First-principles data

- Rh2Sn [Pnma]: r2SCAN crystallographic density Dx 11.40 g/cm³, signed distance to the hull of all other phases (positive above) -11 meV/atom, cohesive energy per atom 5.05 eV atom⁻¹, density of states at the Fermi level 0.54 per eV per atom
- Li2GeSiO5 [Cm]: r2SCAN+rVV10 crystallographic density Dx 2.68 g/cm³, signed distance to the hull of all other phases (positive above) 117 meV/atom, cohesive energy per atom 5.29 eV atom⁻¹
- SrIrB [Cmce]: r2SCAN crystallographic density Dx 8.16 g/cm³, signed distance to the hull of all other phases (positive above) 14 meV/atom, cohesive energy per atom 5.63 eV atom⁻¹, density of states at the Fermi level 0.27 per eV per atom
- NO2ClF2 [P1]: r2SCAN+D4 crystallographic density Dx 2.02 g/cm³, signed distance to the hull of all other phases (positive above) 31 meV/atom
- SrPd5P3 [Cmcm]: r2SCAN crystallographic density Dx 7.73 g/cm³, signed distance to the hull of all other phases (positive above) 25 meV/atom, cohesive energy per atom 4.32 eV atom⁻¹, density of states at the Fermi level 0.35 per eV per atom
- CuSi4P3 [Amm2]: r2SCAN crystallographic density Dx 3.03 g/cm³, cohesive energy per atom 4.28 eV atom⁻¹, density of states at the Fermi level 0.053 per eV per atom
- Li3Zn [Fm-3m]: r2SCAN crystallographic density Dx 2.19 g/cm³, signed distance to the hull of all other phases (positive above) 27 meV/atom, cohesive energy per atom 1.63 eV atom⁻¹, density of states at the Fermi level 0.43 per eV per atom
- LuSeS2 [Cmcm]: vdW-DF3-opt2 crystallographic density Dx 6.66 g/cm³, signed distance to the hull of all other phases (positive above) 41 meV/atom, density of states at the Fermi level 0.16 per eV per atom
- Bi2ZnPdO6 [C2/c]: r2SCAN crystallographic density Dx 9.13 g/cm³, signed distance to the hull of all other phases (positive above) 25 meV/atom, cohesive energy per atom 3.84 eV atom⁻¹
- Rb2K2Nb2O7 [P-3m1]: r2SCAN+rVV10 crystallographic density Dx 3.33 g/cm³, signed distance to the hull of all other phases (positive above) 154 meV/atom, cohesive energy per atom 5.26 eV atom⁻¹
- TaPt6Sb [P21/m]: r2SCAN crystallographic density Dx 18.84 g/cm³, signed distance to the hull of all other phases (positive above) 112 meV/atom, cohesive energy per atom 6.00 eV atom⁻¹, density of states at the Fermi level 0.48 per eV per atom
- matlockite (PbClF) [P4/nmm]: optB86b-vdW crystallographic density Dx 7.13 g/cm³, signed distance to the hull of all other phases (positive above) -40 meV/atom [experiment: density 7.111 g/cm³ (matlockite, calculated from cell, X-ray)]
- NaZr2Te3 [R3m]: r2SCAN crystallographic density Dx 6.15 g/cm³, signed distance to the hull of all other phases (positive above) 19 meV/atom, cohesive energy per atom 4.28 eV atom⁻¹, density of states at the Fermi level 0.61 per eV per atom
- GeBrF5 [C2/c]: r2SCAN+rVV10 crystallographic density Dx 3.90 g/cm³, signed distance to the hull of all other phases (positive above) 56 meV/atom, cohesive energy per atom 3.39 eV atom⁻¹
- MoNiB2 [Pnma]: r2SCAN crystallographic density Dx 8.05 g/cm³, signed distance to the hull of all other phases (positive above) -3 meV/atom, cohesive energy per atom 6.08 eV atom⁻¹, density of states at the Fermi level 0.28 per eV per atom
- K2PtBi2 [Cmcm]: r2SCAN+rVV10 crystallographic density Dx 6.93 g/cm³, signed distance to the hull of all other phases (positive above) 34 meV/atom, cohesive energy per atom 3.00 eV atom⁻¹, density of states at the Fermi level 0.60 per eV per atom
- Pt3BiP [P4mm]: PBEsol crystallographic density Dx 15.21 g/cm³, density of states at the Fermi level 0.66 per eV per atom
- Na2CuP [Cmcm]: r2SCAN crystallographic density Dx 3.02 g/cm³, signed distance to the hull of all other phases (positive above) -41 meV/atom
- Nb3As2Se5 [P42/mnm]: r2SCAN crystallographic density Dx 7.12 g/cm³, signed distance to the hull of all other phases (positive above) 64 meV/atom, cohesive energy per atom 4.55 eV atom⁻¹
- Sr2Cu2Tl [R-3m]: PBEsol crystallographic density Dx 6.09 g/cm³, density of states at the Fermi level 0.63 per eV per atom
- CdTiGeO5 [Cc]: r2SCAN crystallographic density Dx 5.42 g/cm³, cohesive energy per atom 5.24 eV atom⁻¹
- Li2ScCd [Fm-3m]: r2SCAN crystallographic density Dx 3.89 g/cm³, signed distance to the hull of all other phases (positive above) 109 meV/atom, cohesive energy per atom 2.13 eV atom⁻¹, density of states at the Fermi level 0.92 per eV per atom
- BaPtGe [P213]: r2SCAN crystallographic density Dx 8.59 g/cm³, signed distance to the hull of all other phases (positive above) -177 meV/atom, cohesive energy per atom 4.89 eV atom⁻¹, density of states at the Fermi level 0.21 per eV per atom
- W2PSe4Cl3 [R3]: r2SCAN+rVV10 crystallographic density Dx 5.53 g/cm³, signed distance to the hull of all other phases (positive above) 20 meV/atom, cohesive energy per atom 4.21 eV atom⁻¹
- BaHBr [P4/nmm]: r2SCAN+rVV10 crystallographic density Dx 4.85 g/cm³, signed distance to the hull of all other phases (positive above) -50 meV/atom, cohesive energy per atom 3.71 eV atom⁻¹ [experiment: density 4.73 g/cm³ (PbClF type, 298 K)]
- CrP [Pnma]: r2SCAN crystallographic density Dx 4.95 g/cm³, signed distance to the hull of all other phases (positive above) -108 meV/atom, cohesive energy per atom 4.01 eV atom⁻¹, density of states at the Fermi level 0.21 per eV per atom [experiment: density 5.46 g/cm³ (MnP type, powder, direct density measurement)]
- CsTlO2 [C2/m]: r2SCAN crystallographic density Dx 6.10 g/cm³
- LiAlC [P63mc]: r2SCAN crystallographic density Dx 2.59 g/cm³, signed distance to the hull of all other phases (positive above) 170 meV/atom, cohesive energy per atom 4.32 eV atom⁻¹
- RbGeH3 [R3m]: r2SCAN crystallographic density Dx 2.54 g/cm³, signed distance to the hull of all other phases (positive above) 24 meV/atom, cohesive energy per atom 2.50 eV atom⁻¹
- chalcopyrite-type LiPN2: r2SCAN crystallographic density Dx 2.95 g/cm³, cohesive energy per atom 4.60 eV atom⁻¹
- NaNbWO6 [R3]: r2SCAN crystallographic density Dx 5.72 g/cm³, signed distance to the hull of all other phases (positive above) 18 meV/atom, cohesive energy per atom 6.16 eV atom⁻¹
- alpha-Cd3TeO6: r2SCAN crystallographic density Dx 7.42 g/cm³, cohesive energy per atom 3.56 eV atom⁻¹